Within PBEsol, ScAuGe [P63mc] (-1% (0001) biaxial strain) is found to have a strain normal to the (0001) plane of 0.802 %.